- hexagonal Zr<sub>4</sub>Ti<sub>5</sub>Al<sub>3</sub> (space group P-6m2, no. 187): r2SCAN meta-GGA largest atomic moment 0.63 μB, magnetisation 0.00 T, size of the spin polarisation at Fermi level 0.0 %, lead of parallel spins over the best other order -5 meV per magnetic atom
- hexagonal HfReSi (space group P-62m, no. 189): DFT (PBE) shear modulus 135.2 GPa, Young's modulus 336 GPa
- tetragonal MnCo<sub>2</sub>PdN (space group P4/mmm, no. 123): DFT (PBE) density 8.58 g/cm³, energy above competing phases 34 meV/atom, cohesive energy 4.69 eV/atom, states at Fermi level 0.86 per eV per atom
- triclinic LiClO<sub>4</sub>·H<sub>2</sub>O (space group P1, no. 1): r2SCAN+rVV10 theoretical least direct gap 6.64 eV